Crystal; Space group; System; Theory; Remark; Result
ZrTi₂Pb₃O₉; P4/mmm; -; MACE-MPA-0 (machine-learned potential); -; mean atomic volume 13 Å³/atom
ordered W₀.₅Mo₀.₅SeTe; P3m1; biaxial ε_∥ = +2.25%, (0001) plane; PBE+D3(BJ); without LO-TO splitting; top zone-centre optical mode 314 cm^-1
InAlSn4O2; P-6m2; -; r²SCAN; -; mean atomic volume 23 Å³/atom
In₃Mg; Pm3̄m; -; PBEsol; -; mean atomic volume 24 Å³/atom
ordered GaTe₀.₂₅Se₀.₅S₀.₂₅; -; two-dimensional structure; PBE+D4; doubtful; conduction band minimum below the vacuum level 3.8 eV
Cd₆Se₅Te; Cm; biaxial ε_∥ = -1.6%, (100) plane; LDA; -; mean atomic volume 28 Å³/atom
ordered ZnHf₀.₅Ti₀.₅O₃; C2/m; -; PBE; -; lowest Γ-point phonon frequency excluding acoustic modes (imaginary reported as negative) -217.0 cm^-1
Al5P4As; I-4; -; PBEsol; without LO-TO splitting; top zone-centre optical mode 430 cm^-1
ordered Bi₂Se₀.₅S₀.₅; P3̄m1; -; r²SCAN+D3(BJ); -; "a 4.162 angstrom; c lattice constant 23.96 angstrom; density 8.746 g/cm^3; mean nearest-neighbour distance 2.964 angstrom"
rubidium hexachloroplumbate(IV); Fm3̄m; -; SCAN; -; computed E_g 1.3 eV
Rb₃As₅O₉; P31m; -; PBEsol; doubtful; hole effective mass (harmonic mean over directions) 1.868 m_0
InBiSb₂Te₆; Cm; -1% [010] uniaxial strain; PBE+D3(BJ); -; mean atomic volume 32 Å³/atom